formula	theory	volume [A^3/atom]
Janus SnSSe	PET-MAD-S 1.6+D3(BJ) (machine-learned potential)	24